formula & case & theory & remark & ²H NMR quadrupolar coupling parameter C_Q [MHz] & η (EFG) \\
\hline
InGaZnO$_4$ in the amorphous state & H atom (of a hydroxyl; nearest O at 0.981 and 2.00 Å; its O has Ga at 1.90 Å (which has 4 O), In at 2.17 Å (5 O)) at interstitial H (charge +1; as a hydroxyl; nearest metals Ga at 2.5 Å, Ga at 2.6 Å, In at 2.6 Å, Ga at 2.9 Å and Zn at 3.1 Å) & HSE06 on r2SCAN geometries & such values missed their lab check, which had only other elements; a learned potential made the glass & 0.248 & 0.12 \\